crystal & space group & system & method & remark & result \\
\hline
Ca2PtSi2 & Immm & - & r²SCAN & - & G 52 GPa; modulus of elasticity 129 GPa \\
SnTiCa₂Si₂O₁₀ & P1̄ & - & r2SCAN+rVV10 & - & G 68 GPa; modulus of elasticity 175 GPa \\
ordered Sr₂NI₀.₅Br₀.₅ & R3̄m & - & r2SCAN+rVV10 & - & net magnetization 0.00 Bohr magnetons per atom \\
RuSrO₄ & I4₁/a & u: 9.2, double counting: following, bands: r2scan, kelvin: 600 & r2SCAN+DMFT at 600 K with U = 9.2 eV & - & magnetic-ion share of the DMFT DOS at the gap edge where that share is smaller (0 if gapless or if a wide band sets the gap) 43 % \\
Ta₈CN₇ & Fm3̄m & - & r²SCAN & - & G 135 GPa; modulus of elasticity 357 GPa \\
Ni₄La₃Ge₄ & Immm & - & r²SCAN & - & G 34 GPa; modulus of elasticity 92 GPa \\
MnBiCa₂O₆ & P1̄ & (111) face & r²SCAN & perhaps lowered by a distortion & surface energy per unit area 0.76 J/m2 \\
In₂NbTi₃N₂ & P3m1 & (101̄1) face & PBEsol & - & surface energy per unit area 1.82 J/m2 \\
Ni₂LiO₄ & Imma & - & HSE06 & - & calculated Eg 1.84 eV \\
Ga₂GeSe & I4̄2d & - & AMSET (on r2SCAN's bands) & - & μe in the photovoltaic cell 3236.4 cm²/Vs; hole mobility in the cell 98.7 cm²/Vs \\
MnMgGe & P4/nmm & - & r²SCAN & - & G 45 GPa; modulus of elasticity 111 GPa \\
Sc₂TeSe₂ & Fddd & - & HSE06 & - & calculated Eg (direct) 0.74 eV \\